First-principles data

gas-phase reaction Pt(C5Me5)Me3 → PtMe3 + C5Me5 by PBE0-D3(BJ) → shortest Pt-C separation between the reactant's central atom and its leaving ligand 2.281 Å, longest Pt-C bond length to the leaving ligand in the reactant 2.294 Å, total Wiberg-Mayer bond order to the leaving ligand 0.86, Bader charge of the leaving ligand in the reactant -0.09 e, unrelaxed electronic dissociation energy 463 kJ mol⁻¹
gas-phase reaction PtCpMe3 → PtMe3 + Cp by PBE0-D3(BJ) → shortest Pt-C separation between the reactant's central atom and its leaving ligand 2.315 Å, longest Pt-C bond length to the leaving ligand in the reactant 2.320 Å, total Wiberg-Mayer bond order to the leaving ligand 0.82, Bader charge of the leaving ligand in the reactant -0.19 e, unrelaxed electronic dissociation energy 464 kJ mol⁻¹